Calculations on gaseous GeMe3(OMe) (name: methoxytrimethylgermane) with PBE0-D3(BJ)//ωB97X-D3(BJ) (remark: not checked against measurements) yield a VIE of 9.11 eV and an ionization energy (adiabatic) of 8.70 eV.
Calculations on the reaction N-H* + Ti(NMe2)4 → N-Ti(NMe2)3* + HNMe2 (Ti(NMe2)4 = tetrakis(dimethylamido)titanium) at a full inhibitor layer of acetylacetone (enol) (bound by Hacac + NH2* → C5H7O2* + NH3; 3.4 per nm²), less one molecule per cell, on amorphous Si3N4, surface groups: 4.3 NH2/nm² + 4.3 NH/nm² (lateral cell area 1.16 nm², under 10 Pa of gas) with transition-state theory on HSE06-D3(BJ)//r2SCAN+rVV10 (remark: not checked against measurements; a higher saddle may lie on the way; from a constrained structure, not a true saddle; its edge-sharing tetrahedra may be unusually reactive; one patch of a glass that a learned potential made; the slab has a lower form; with estimated vibrations) yield a log10 of the net rate per site in s⁻¹ at 150 °C, for this reaction in the absence of competing ones of -30.7, a log10 of the net rate per site in s⁻¹ at 250 °C, for this reaction in the absence of competing ones of -25.6 and a log10 of the net rate per site in s⁻¹ at 350 °C, for this reaction in the absence of competing ones of -22.1.
Calculations on [100](001) slip in cobalt silicide (CoSi) (space group P2_13) (interplanar spacing 1.28 Å at the slip plane) with DFT (r2SCAN) (remark: not checked against measurements; this method probably overstates the magnetism) yield a maximum restoring stress, relaxation along the plane normal only of 28.29 GPa.
Calculations on CCO* → C2* + O* on Mo(110) with rev-vdW-DF2 (remark: not checked against measurements) yield a ΔrE for separately adsorbed species of -2.17 eV.
With PBE0-D3(BJ) on r2SCAN+rVV10 geometries, we obtain for the reaction Ta-O + NH3 → Ta-NH2 + H-O of one molecule with one Ta-O bond in amorphous phase of Ta2O5 (breaking one 2.04 Å bond, chosen for its low saddle-point energy, between an attacked Ta with 6 O ligands and a leaving O linking 2 Ta at an angle of 159°) (remark: barely checked against measurements; a learned potential made the glass; other bonds change too; probably about 0.2 eV too low, to judge by coupled cluster on molecules; the search is unsure in glasses with a metal; the attacked bond doesn't fully break; a higher saddle may lie on the way) a ΔE‡ relative to the molecule's lowest minimum beside the bond of 0.82 eV.
With harmonic transition-state theory on RPBE//rev-vdW-DF2, we obtain for the reaction vtms* → Si(CH3)2(CHCH2)* + CH3* on Cu(111) (vtms: vinyltrimethylsilane, SiC5H12) a log₁₀(k_−1/s⁻¹), reverse step, per site with θ = 1 for each reacting adsorbate, T = 300 °C of 2.1 and a log10 of the fraction of gas-phase collisions with the surface that lead to reaction at 300 °C of -27.1.
Calculations on interstitial iridium (Ir_{i}) in corundum (Al2O3) (total spin moment of 1 μB in the +2 charge state and 0 μB in the +1 charge state) with DFT (r2SCAN) (remark: such barriers missed their lab check, and real ones can be far lower) yield a classical thermal barrier for electron capture from the 1D configuration-coordinate model, starting charge state +2 of 0.58 eV, a nonradiative electron capture barrier in the Marcus approximation, charge state +2 before capture of 0.29 eV, a hole capture barrier Eb (classical, CCD, initial charge state q = +1) of 0.68 eV and a Marcus barrier for hole capture in charge state +1 of 0.47 eV.
Calculations on interstitial tantalum (Ta_{i}) in cubic BAs (charge +1, defect conc. 1E20 cm-3, w/o free-carrier scattering) with r2SCAN + T-matrix and Boltzmann transport (remark: this method missed its lab check on dopants that give free carriers) yield a κL (300 K, massless defect, IFC perturbation only) of 78.3 W/m-K.
With ωB97M-V/SMD//B3LYP-D4, we obtain for the Si–Si bond-breaking reaction in H2O solution between the OH⁻ anion and an edge SiH2-Si unit of the H-saturated Si10 cage representing a silicon (100) facet (extra explicit waters: 3, etchant: 1 M, mechanism: associative) (remark: this method missed its lab check; the change with temperature is unreliable) an activation free energy at 80 °C (largest rise from the reactants or any earlier minimum) of 61.4 kJ mol⁻¹ and a base-10 logarithm of the per-bond Eyring rate in s⁻¹ at 80 °C and an etchant concentration of 1 mol L⁻¹ of 3.8.
With DFT (r2SCAN), we obtain for interstitial chlorine (Cl_{i}) in PdAl intermetallic (space group P2_13) (remark: not checked against measurements; a host atom left its site as it relaxed; may not be converged with the cell's size) a defect formation energy relative to the lowest-energy Cl site at the Pd-rich limit where a native defect becomes spontaneous of 3.22 eV, a defect formation energy relative to the lowest-energy Cl site at the Al-rich limit where a native defect becomes spontaneous of 2.95 eV and a formation energy relative to the most stable Cl site, at the midpoint of the chemical potential range of 2.43 eV.
Calculations on a Zn atom (bonded to 4 O; 3.29 Å from the defect) at an O vacancy holding one H (charge +1; as H on metal; the missing O was bonded to 2 In and 1 Ga; nearest metals Ga at 1.8 Å, In at 2.3 Å, In at 2.4 Å, Ga at 3.3 Å and Zn at 3.4 Å) in InGaZnO4 in a low-density amorphous state at 4.75 g/cm³ with DFT (r2SCAN) (remark: such values missed their lab check; a learned potential made the glass) yield a zinc-67 quadrupolar coupling C_Q of 33.7 MHz and an electric field gradient asymmetry parameter of 0.88.
With rev-vdW-DF2, we obtain for Rh_2 on the (101) surface of α-cristobalite SiO2 bearing 4.9 F atoms per nm² (putative global minimum, unreacted with the surface) (remark: the same calculation in r2SCAN+rVV10 missed its lab check; an atom lies within the surface; rests on an intact structure that is metastable against reacting with the surface; the flat form isn't level) an Eb = [n E_adatom/slab − E_cluster/slab − (n − 1) E_slab]/n of 0.89 eV and a detachment energy of one atom to an isolated adatom of 1.78 eV.